DFT results

At the r2SCAN level, V$_{B}$[0] in trigonal B$_{4}$NbTi [#164] (54 atoms per supercell) shows a mean outward relaxation of the nearest neighbours around the defect of 0.018 Å and a maximum host-atom displacement of 0.050 Å. At the PBEsol level, V$_{Li}$[0] (site 2 of 2) in monoclinic Br$_{8}$CdLi$_{3}$Na$_{3}$ [#12] (30 atoms per supercell) shows a mean outward relaxation of the nearest neighbours around the defect of 0.187 Å and a maximum host-atom displacement of 0.243 Å. At the r2SCAN level, a neutral In vacancy (site 5 of 5) in In5NP2As2 [Cm] (30-atom cell) shows a mean outward relaxation of the nearest neighbours around the defect of -0.275 Å and a maximum host-atom displacement of 0.404 Å. According to PBE, a neutral Ag-on-Cu antisite in AgCuNiAl [F-43m] (32-atom cell) has a mean outward relaxation of the nearest neighbours around the defect of 0.077 Å and a maximum host-atom displacement of 0.077 Å. According to PBE, a neutral Ti vacancy (site 2 of 2) in Ba2SrTi3O9 [Pmm2] (30-atom cell) has a mean outward relaxation of the nearest neighbours around the defect of 0.183 Å and a maximum host-atom displacement of 0.295 Å. At the r2SCAN level, a neutral Ge vacancy in BaAlGe [P-6m2] (24-atom cell) shows a mean outward relaxation of the nearest neighbours around the defect of -0.076 Å and a maximum host-atom displacement of 0.076 Å. According to PBE, Ge$_{C}$[0] in rhombohedral CGeSi$_{2}$ [#160] (28 atoms per supercell) has a mean outward relaxation of the nearest neighbours around the defect of 0.324 Å and a maximum host-atom displacement of 0.426 Å. At the PBEsol level, a neutral Pd vacancy in Pt3PdSi4 [Pm] (32-atom cell) shows a mean outward relaxation of the nearest neighbours around the defect of -0.100 Å and a maximum host-atom displacement of 0.229 Å. According to PBE+D3(BJ), V$_{S}$[0] (site 3 of 4) in orthorhombic Mo$_{3}$S$_{8}$W [#25] (24 atoms per supercell) has a mean outward relaxation of the nearest neighbours around the defect of -0.031 Å and a maximum host-atom displacement of 0.041 Å. According to r2SCAN, V$_{B}$[0] (site 1 of 5) in orthorhombic AlB$_{8}$GaLu$_{2}$ [#38] (24 atoms per supercell) has a mean outward relaxation of the nearest neighbours around the defect of 0.108 Å and a maximum host-atom displacement of 0.235 Å. According to PBEsol, a neutral Si-on-C antisite (next to 3 Ge and 1 Si) in Ge3Si3C2 [P3m1] (32-atom cell) has a mean outward relaxation of the nearest neighbours around the defect of 0.226 Å and a maximum host-atom displacement of 0.236 Å. At the PBEsol level, Mn$_{Fe}$[0] in trigonal FeMnNi [#156] (27 atoms per supercell) shows a mean outward relaxation of the nearest neighbours around the defect of 0.002 Å and a maximum host-atom displacement of 0.012 Å. According to r2SCAN, a neutral N vacancy in HfTaN2 [P-6m2] (36-atom cell) has a mean outward relaxation of the nearest neighbours around the defect of -0.004 Å and a maximum host-atom displacement of 0.075 Å. At the PBEsol level, V$_{O}$[0] (4-fold site) in tetragonal NbO$_{6}$RuSr$_{2}$ [#87] (30 atoms per supercell) shows a mean outward relaxation of the nearest neighbours around the defect of -0.079 Å and a maximum host-atom displacement of 0.194 Å. According to PBEsol, V$_{Si}$[0] in orthorhombic HfSiTa [#62] (24 atoms per supercell) has a mean outward relaxation of the nearest neighbours around the defect of -0.011 Å and a maximum host-atom displacement of 0.117 Å. According to PBE, V$_{Ti}$[0] in rhombohedral C$_{2}$HfTi [#166] (28 atoms per supercell) has a mean outward relaxation of the nearest neighbours around the defect of 0.104 Å and a maximum host-atom displacement of 0.110 Å. At the PBE level, V$_{O}$[0] (site 2 of 2) in rhombohedral Na$_{2}$NbO$_{6}$Ta [#146] (40 atoms per supercell) shows a mean outward relaxation of the nearest neighbours around the defect of 0.089 Å and a maximum host-atom displacement of 0.390 Å. At the PBEsol level, V$_{Zr}$[0] in rhombohedral N$_{5}$Ti$_{4}$Zr [#166] (40 atoms per supercell) shows a mean outward relaxation of the nearest neighbours around the defect of 0.029 Å and a maximum host-atom displacement of 0.073 Å. According to PBEsol, a neutral Sn-on-Ge antisite in Sn2GeSiO8 [Pm] (48-atom cell) has a mean outward relaxation of the nearest neighbours around the defect of 0.117 Å and a maximum host-atom displacement of 0.129 Å. According to PBE, V$_{Co}$[0] (site 2 of 2) in orthorhombic Co$_{3}$NiSi$_{8}$ [#65] (24 atoms per supercell) has a mean outward relaxation of the nearest neighbours around the defect of -0.038 Å and a maximum host-atom displacement of 0.059 Å. According to PBE+D3(BJ), a neutral W vacancy in WMoS4 [R3m] (24-atom cell) has a mean outward relaxation of the nearest neighbours around the defect of -0.009 Å and a maximum host-atom displacement of 0.062 Å. At the r2SCAN level, V$_{Al}$[0] (site 3 of 4) in trigonal Al$_{2}$InN$_{3}$ [#156] (48 atoms per supercell) shows a mean outward relaxation of the nearest neighbours around the defect of 0.197 Å and a maximum host-atom displacement of 0.269 Å. According to PBE, Cd$_{S}$[0] (site 4 of 4) in trigonal CdS$_{4}$Se$_{2}$Zn$_{5}$ [#156] (36 atoms per supercell) has a mean outward relaxation of the nearest neighbours around the defect of 0.263 Å and a maximum host-atom displacement of 0.430 Å. At the PBE+D3(BJ) level, V$_{Te}$[0] (site 3 of 5) in monoclinic BiSb$_{3}$SeTe$_{5}$ [#8] (30 atoms per supercell) shows a mean outward relaxation of the nearest neighbours around the defect of -0.159 Å and a maximum host-atom displacement of 0.172 Å. According to PBEsol, V$_{C}$[0] in trigonal BCNb$_{4}$P$_{2}$ [#164] (32 atoms per supercell) has a mean outward relaxation of the nearest neighbours around the defect of 0.044 Å and a maximum host-atom displacement of 0.049 Å. At the PBEsol level, C$_{N}$[0] (next to 6 Hf) in rhombohedral CHfNZr [#166] (32 atoms per supercell) shows a mean outward relaxation of the nearest neighbours around the defect of -0.011 Å and a maximum host-atom displacement of 0.020 Å. At the PBEsol level, V$_{Nb}$[0] (site 1 of 2) in rhombohedral C$_{4}$Nb$_{3}$Zr [#166] (32 atoms per supercell) shows a mean outward relaxation of the nearest neighbours around the defect of 0.054 Å and a maximum host-atom displacement of 0.066 Å. At the PBE+D3(BJ) level, S$_{Mo}$[0] in hexagonal MoS$_{2}$Se$_{2}$W [#187] (24 atoms per supercell) shows a mean outward relaxation of the nearest neighbours around the defect of 0.041 Å and a maximum host-atom displacement of 0.096 Å. According to r2SCAN, V$_{Te}$[0] in orthorhombic Cd$_{3}$Se$_{2}$Te [#36] (36 atoms per supercell) has a mean outward relaxation of the nearest neighbours around the defect of -0.372 Å and a maximum host-atom displacement of 1.074 Å. At the PBEsol level, V$_{O}$[0] (site 3 of 3) in monoclinic Ge$_{3}$O$_{8}$Si [#12] (36 atoms per supercell) shows a mean outward relaxation of the nearest neighbours around the defect of 0.000 Å and a maximum host-atom displacement of 0.287 Å. According to PBE, a neutral C vacancy in KMo2AgC2 [P-6m2] (24-atom cell) has a mean outward relaxation of the nearest neighbours around the defect of 0.128 Å and a maximum host-atom displacement of 0.129 Å. According to PBEsol, Ga$_{As}$[0] (site 4 of 6) in trigonal AlAs$_{6}$Ga$_{3}$In$_{2}$ [#156] (36 atoms per supercell) has a mean outward relaxation of the nearest neighbours around the defect of -0.021 Å and a maximum host-atom displacement of 0.025 Å.